crystal; symmetry; system; theory; remark; result
BaRhIn2; No. 63; at the r2SCAN equilibrium geometry, lattice constants ordered a < c < b; r2SCAN; -; "product ρλ of resistivity and mean free path (constant mean free path, along a) 16.0 ×10⁻¹⁶ Ω m²; product ρλ of resistivity and mean free path (constant mean free path, along b) 31.5 ×10⁻¹⁶ Ω m²; product ρλ of resistivity and mean free path (constant mean free path, along c) 18.7 ×10⁻¹⁶ Ω m²; product ρλ of resistivity and mean free path (constant mean free path, from the conductivity's mean over directions) 20.3 ×10⁻¹⁶ Ω m²"
Al2O3 (amorphous, 7.2 surface F per nm²); -; reaction F* + HfCl4 → Cl* + HfFCl3, supercell area 1.11 nm², p_gas = 10 Pa; transition-state theory on ωB97M-V//r2SCAN+rVV10; "r2SCAN+rVV10 missed its lab check on sticking probabilities; a higher saddle may lie on the way; a lower path may exist; includes a rearrangement of the surface; one patch of a glass that a learned potential made; other bonds change too; the saddle may be that of another motion; the slab has a lower form; with estimated vibrations"; "log10 of the net rate per site in s⁻¹, ignoring competing reactions (150 °C) -0.5; log10 of the net rate per site in s⁻¹, ignoring competing reactions (250 °C) 2.6; log10 of the net rate per site in s⁻¹, ignoring competing reactions (350 °C) 3.7; log10 of the net rate per site in s⁻¹, ignoring competing reactions (450 °C) 3.4"
single Mo dopant replacing a host atom 2.5 Å under the Cu(110) surface; -; -; BEEF-vdW on rescaled rev-vdW-DF2 geometries; the same calculation in rev-vdW-DF2 missed its lab check on pure metals; "substitution energy (Mo taken from solid Mo, Cu returned to solid Cu) 1.76 eV; segregation energy (from the like site 3.7 Å deep, negative if this site is favored) 0.00 eV"
pair of neutral Al and Br atoms in vacuum; -; lowest-energy electronic solution found, classical scattering integral over the repulsive part of the pair potential, energy as ECM; scalar-relativistic MP2; not checked against measurements; "momentum-transfer cross section (at 100 eV) 3.50 Å²; momentum-transfer cross section (at 300 eV) 1.96 Å²; momentum-transfer cross section (at 1000 eV) 0.977 Å²; momentum-transfer cross section (at 3000 eV) 0.446 Å²"
normal Ga-O bond near the interface of a-Al2O3 on a-In3GaZn2O8; -; 0.4 Å into the amorphous Al2O3 from interface 1, total charge 0, reaction: Ga-O + H2 → Ga-H + H-O; r2SCAN+rVV10; "one path at one site in one model; not checked against measurements"; "forward barrier 1.43 eV; reverse barrier 0.17 eV; reaction energy (final less initial state) 1.26 eV"
SOI2 + O⁺ + 2e⁻ channel in the electron ionization of gas-phase SO2I2; -; -; PBE0-D3(BJ)//ωB97X-D3(BJ); not checked against measurements; thermochemical threshold energy at 0 K 17.79 eV
Y,Ti-codoped m-Hf0.5Zr0.5O2 (P21/c), 12.5% Y and 6.25% Ti per cation site, compensating V_O on 3.12% of O sites; -; zero external stress, random alloy modelled by one Hf13Zr13Y4Ti2O62 SQS; r2SCAN+rVV10; not checked against measurements; "Hill bulk modulus 158 GPa; Hill shear modulus 87 GPa"
ZnInGaO4; R3m; Ta on Ga's site, ordered model, charge +2, no free-carrier scattering, 1e20 defects/cm³; r2SCAN + T-matrix and Boltzmann transport; "this method missed its lab check on dopants that give free carriers; the defect's scattering is probably a little low; the real, disordered material conducts heat much less well"; "mean phonon-defect scattering rate from the force-constant change alone (0.5 THz) 0.0097 ns⁻¹; mean phonon-defect scattering rate from the force-constant change alone (1 THz) 0.15 ns⁻¹; mean phonon-defect scattering rate from the force-constant change alone (1.5 THz) 0.74 ns⁻¹; mean phonon-defect scattering rate from the force-constant change alone (2 THz) 2.7 ns⁻¹; mean phonon-defect scattering rate from the force-constant change alone (3 THz) 45 ns⁻¹; mean phonon-defect scattering rate from the force-constant change alone (4 THz) 54 ns⁻¹"
bare Ru(0001); -; "reaction Ru(tmm)(CO)3 → Ru(tmm)(CO)3* (between the inhibitors; Ru(tmm)(CO)3 = tricarbonyl(trimethylenemethane)ruthenium) at a full inhibitor layer of benzaldehyde (bound by benzaldehyde → C7H5O* + ½ H2; 2.5 per nm²), less one molecule per cell,, 1.57 nm² cell, gas at 10 Pa"; transition-state theory on optB88-vdW//r2SCAN+rVV10; "not checked against measurements; from a constrained structure, not a true saddle; the inhibitors move aside, over an unknown barrier; the top may be a constrained point on the way into the layer; with estimated vibrations"; "log10 of the net rate per site in s⁻¹, ignoring competing reactions (150 °C) 1.0; log10 of the net rate per site in s⁻¹, ignoring competing reactions (250 °C) 0.5; log10 of the net rate per site in s⁻¹, ignoring competing reactions (350 °C) 0.2"
a-Si3N4 slab terminated by NH2 (4.3 nm⁻²) and NH (4.3 nm⁻²); -; tricarbonyl(cycloheptatriene)molybdenum adsorbed, simulation cell cross-section 1.16 nm²; r2SCAN+rVV10; "one patch of a glass that a learned potential made; the slab has a lower form"; "shortest distance from the molecule's C to the surface's H 2.47 Å; net Bader charge of the adsorbed molecule -0.03 e"
ZrO2(-111) (monoclinic, clean surface); -; Hf atom (bonded to 3 N and 5 C, and to 2 O of the surface) of intact adsorbed HfCp(NMe2)3, adsorbate coverage of 0.75 per nm²; PBEsol ΔSCF on r2SCAN+rVV10 geometries; "not checked against measurements; less sure for a transition metal in a compound"; core-level Hf 4f7/2 binding-energy shift (relative to Hf bonded to 3 N and 5 C in gaseous HfCp(NMe2)3) 0.63 eV
Ta3N5; No. 63; O_N defect, 8f site, 3-fold Ta coordination, ⟨d⟩ = 2.01 Å; DD-RSH-CAM; "a further charge may be stable; this method missed its lab check"; "highest stable charge 1 e; lowest stable charge 0.00 e"